| Crystal | Symmetry | Case | Functional | Electronic density of states near the Fermi level (within about 0.2 eV) [states/eV per atom] |
|---|---|---|---|---|
| MgZr₂Pt | - | thin film exposing the (110) face, ca. 12 Å thick, outermost magnesium exchanged for cadmium | PBEsol | 0.699 |
| V₄W₃ | I4/mmm, tetragonal | - | HSE06 | 0.815 |
| (110) Nb₅Cu surface | P4/mmm, tetragonal | 9.3 Å thick | LDA | 1.101 |
| MgTi₂Mo | - | thin film exposing the (110) face, ~9 Å thick, indexed on the ordered crystal's axes | PBEsol | 1.220 |